Simulation summary

With hybrid DFT (HSE06), we obtain for a vacancy–bismuth defect pair (Va_{Si}–Bi_{Si}) in diamond cubic Si (charge +1, spin 1, about Cs symmetry, nucleus: Si with 4 Si at 2.35 to 2.36 Å, 3.82 Å from the atom with the most spin, mean of 4 alike) (remark: the ground state is unsure; the isotropic part lacks core polarization) an isotropic ²⁹Si hyperfine coupling a of -10.7 MHz and an axial ²⁹Si hyperfine coupling b (A∥ = a + 2b) of -2.04 MHz.